DFT results

compound  functional  remark  result
amorphous Sn60In26Ga14 oxide  r2SCAN+rVV10  a learned potential made the glass; this method failed its lab check; its conductivities tend to be low  Allen-Feldman thermal conductivity at 600 K 0.939 W/(m·K)
glassy Ge-S-Te (40 at.% S and 17 at.% Te, balance Ge)  r2SCAN+rVV10  a learned potential made the glass; this method failed its lab check; its conductivities tend to be low  Allen-Feldman thermal conductivity at 100 K 0.158 W/(m·K); Allen-Feldman thermal conductivity at 150 K 0.172 W/(m·K); Allen-Feldman thermal conductivity at 200 K 0.179 W/(m·K); Allen-Feldman thermal conductivity at 250 K 0.183 W/(m·K); Allen-Feldman thermal conductivity at 400 K 0.187 W/(m·K); Allen-Feldman thermal conductivity at 500 K 0.188 W/(m·K)
glassy hafnium yttrium strontium oxide (Hf0.7Y0.22Sr0.08O1.81)  r2SCAN+rVV10  a learned potential made the glass; this method failed its lab check; its conductivities tend to be low  Allen-Feldman thermal conductivity at 100 K 0.417 W/(m·K); Allen-Feldman thermal conductivity at 150 K 0.566 W/(m·K); Allen-Feldman thermal conductivity at 200 K 0.676 W/(m·K); Allen-Feldman thermal conductivity at 250 K 0.753 W/(m·K); Allen-Feldman thermal conductivity at 400 K 0.874 W/(m·K); Allen-Feldman thermal conductivity at 500 K 0.911 W/(m·K)
glassy zirconium aluminum oxide (Zr0.63Al0.37O1.815)  r2SCAN+rVV10  a learned potential made the glass; this method failed its lab check; its conductivities tend to be low  Allen-Feldman thermal conductivity at 600 K 1.29 W/(m·K)
glassy C:H (8 at.% H, 2.359 g/cm3)  r2SCAN+rVV10  a learned potential made the glass; this method failed its lab check; its conductivities tend to be low  Allen-Feldman thermal conductivity at 600 K 2.70 W/(m·K)
glassy aluminum zirconium oxide (Al0.61Zr0.39O1.695)  r2SCAN+rVV10  a learned potential made the glass; this method failed its lab check; its conductivities tend to be low  Allen-Feldman thermal conductivity at 100 K 0.489 W/(m·K); Allen-Feldman thermal conductivity at 150 K 0.742 W/(m·K); Allen-Feldman thermal conductivity at 200 K 0.935 W/(m·K); Allen-Feldman thermal conductivity at 250 K 1.08 W/(m·K); Allen-Feldman thermal conductivity at 400 K 1.31 W/(m·K); Allen-Feldman thermal conductivity at 500 K 1.39 W/(m·K)
glassy ZrON (38 at.% Zr, 34.1 at.% O and 27.9 at.% N)  r2SCAN+rVV10  a learned potential made the glass; this method failed its lab check; its conductivities tend to be low  Allen-Feldman thermal conductivity at 100 K 0.513 W/(m·K); Allen-Feldman thermal conductivity at 150 K 0.722 W/(m·K); Allen-Feldman thermal conductivity at 200 K 0.869 W/(m·K); Allen-Feldman thermal conductivity at 250 K 0.971 W/(m·K); Allen-Feldman thermal conductivity at 400 K 1.13 W/(m·K); Allen-Feldman thermal conductivity at 500 K 1.18 W/(m·K)
amorphous La73Y18Al9 oxide  r2SCAN+rVV10  a learned potential made the glass; this method failed its lab check; its conductivities tend to be low  Allen-Feldman thermal conductivity at 600 K 0.814 W/(m·K)
glassy aluminum hafnium oxide (Al0.74Hf0.26O1.63)  r2SCAN+rVV10  a learned potential made the glass; this method failed its lab check; its conductivities tend to be low  Allen-Feldman thermal conductivity at 100 K 0.411 W/(m·K); Allen-Feldman thermal conductivity at 150 K 0.646 W/(m·K); Allen-Feldman thermal conductivity at 200 K 0.835 W/(m·K); Allen-Feldman thermal conductivity at 250 K 0.979 W/(m·K); Allen-Feldman thermal conductivity at 400 K 1.23 W/(m·K); Allen-Feldman thermal conductivity at 500 K 1.31 W/(m·K)
amorphous Ge18Te72Se10  r2SCAN+rVV10  a learned potential made the glass; this method failed its lab check; its conductivities tend to be low  Allen-Feldman thermal conductivity at 100 K 0.118 W/(m·K); Allen-Feldman thermal conductivity at 150 K 0.122 W/(m·K); Allen-Feldman thermal conductivity at 200 K 0.124 W/(m·K); Allen-Feldman thermal conductivity at 250 K 0.124 W/(m·K); Allen-Feldman thermal conductivity at 400 K 0.125 W/(m·K); Allen-Feldman thermal conductivity at 500 K 0.125 W/(m·K)
glassy B0.5N0.5:H (10 at.% H, 2.559 g/cm3)  r2SCAN+rVV10  a learned potential made the glass; this method failed its lab check; its conductivities tend to be low  Allen-Feldman thermal conductivity at 100 K 0.426 W/(m·K); Allen-Feldman thermal conductivity at 150 K 0.764 W/(m·K); Allen-Feldman thermal conductivity at 200 K 1.10 W/(m·K); Allen-Feldman thermal conductivity at 250 K 1.40 W/(m·K); Allen-Feldman thermal conductivity at 400 K 2.05 W/(m·K); Allen-Feldman thermal conductivity at 500 K 2.32 W/(m·K)
glassy Si-Zr-Ti-O (cation ratio Si:Zr:Ti = 55:25:20)  r2SCAN+rVV10  a learned potential made the glass; this method failed its lab check; its conductivities tend to be low  Allen-Feldman thermal conductivity at 100 K 0.418 W/(m·K); Allen-Feldman thermal conductivity at 150 K 0.574 W/(m·K); Allen-Feldman thermal conductivity at 200 K 0.683 W/(m·K); Allen-Feldman thermal conductivity at 250 K 0.763 W/(m·K); Allen-Feldman thermal conductivity at 400 K 0.905 W/(m·K); Allen-Feldman thermal conductivity at 500 K 0.956 W/(m·K)